First-principles data

[r2SCAN shifted to the HSE06 gap] Ba5Ge2N6 (C2/c): refractive index at long wavelengths = 2.38, electronic permittivity = 5.68, refractive index at 589 nm = 2.56, birefringence at long wavelengths = 0.034, birefringence at 589 nm = 0.063, onset of direct absorption at 1 per μm = 2.59 eV
[r2SCAN+U shifted to the HSE06 gap] manganese indium gallium oxide MnInGaO4 (Imma): refractive index at long wavelengths = 1.98, electronic permittivity = 3.94, refractive index at 589 nm = 2.05, birefringence at long wavelengths = 0.037, birefringence at 589 nm = 0.045, onset of direct absorption at 1 per μm = 2.71 eV